First-principles data

| compound | space group | functional | result |
|---|---|---|---|
| Li3Ca2USe6 | C2/m | DFT (r2SCAN) | largest sphere-integrated spin magnetic moment 1.35 μ_B |
| Na2MnTe2 | Ibam | r2SCAN+rVV10 | largest sphere-integrated spin magnetic moment 4.19 μ_B |
| intermetallic CrRu₅Ga₄ | No. 123 | DFT (r2SCAN) | largest sphere-integrated spin magnetic moment 2.05 μ_B |
| LiAgTcCl6 | P-31c | DFT (r2SCAN) | largest sphere-integrated spin magnetic moment 2.04 μ_B |
| intermetallic Cr₂Fe₅ | No. 139 | DFT (r2SCAN) | largest sphere-integrated spin magnetic moment 2.83 μ_B |
| Ba2Co(OH)6 | P21/c | r2SCAN+U | largest sphere-integrated spin magnetic moment 2.61 μ_B; average spin splitting in the highest 1 eV of occupied states 0.013 eV; splitting between spin-up and spin-down bands averaged over the bottom 1 eV of empty states 0.020 eV; energy of the lowest competing magnetic order relative to the lowest altermagnetic order 0.2 meV per magnetic atom |
| intermetallic Y₅Zn | No. 12 | DFT (r2SCAN) | largest sphere-integrated spin magnetic moment 0.30 μ_B |
| C6H3FeN2O5 | C2/c | r2SCAN+rVV10 | largest sphere-integrated spin magnetic moment 3.90 μ_B; energy of the lowest competing magnetic order relative to the lowest altermagnetic order -14 meV per magnetic atom |
| CsCrP2Se3S4 | C2 | r2SCAN+rVV10 | largest sphere-integrated spin magnetic moment 2.75 μ_B |
| TiCr₂La₂BaO₉ | No. 65 | r2SCAN+U | largest sphere-integrated spin magnetic moment 2.34 μ_B |
| molybdenum chromium boride MoCrB₂ | No. 109 | DFT (r2SCAN) | largest sphere-integrated spin magnetic moment 1.08 μ_B |
| rubidium silver manganese chloride RbAg₂MnCl₆ | No. 2 | r2SCAN+U+rVV10 | largest sphere-integrated spin magnetic moment 4.46 μ_B |